DFT results

| crystal | case | theory | remark | result |
|---|---|---|---|---|
| the gas-phase ligand exchange Ni(CH2CHCH2)Cp + SiF4 → NiCpF + SiF3CH2CHCH2 | - | PBE0-D3(BJ)//ωB97X-D3(BJ) | not checked against measurements; spin-contaminated | enthalpy change at 298 K from the separated reactants to the singlet activated complex of step 1 of 2 118.5 kJ/mol |
| gas-phase ligand exchange Sc(Me-amd)Cp2 + BH3 → ScHCp2 + BH2N(C(CH3)(NCH3))(CH3) | Me-amd: N,N'-dimethylacetamidinate | PW6B95-D3(BJ)//ωB97X-D3(BJ) | not checked against measurements | enthalpy change at 298 K from the separated reactants to the singlet activated complex of step 2 of 2 34.9 kJ/mol |